Calculated properties

NbO<sub>4</sub>V in I4<sub>1</sub>md / r2SCAN+U+rVV10 / computed bandgap energy 1.08 eV
AlHSeSi in P-3m1 / r2SCAN+rVV10 / shear modulus of elasticity 18 GPa / Young modulus 44 GPa
Ag<sub>3</sub>CdGa<sub>2</sub> in P-62m / r²SCAN / mass density 9.05 g/cm^3 / energy relative to competing phases 48 meV/atom / E<sub>coh</sub> 2.55 eV per atom / density of states at the Fermi level 0.25 per eV per atom
Mo<sub>4</sub>Si<sub>3</sub>Tc in I4/mcm / r²SCAN / shear modulus of elasticity 121 GPa / Young modulus 314 GPa
As<sub>2</sub>Ga<sub>2</sub>SeSi<sub>2</sub>Te in P3m1 / vdW-DF3-opt2 / magnetic moment per atom 0.00 μB/atom
ScGeTe3 in R-3 / HSE06 / computed direct band gap 1.57 eV
TlAgS2 in I-42d / r²SCAN / shear modulus of elasticity 13 GPa / Young modulus 36 GPa
Pd2S3 in Pmmn / HSE06 / computed bandgap energy 0.82 eV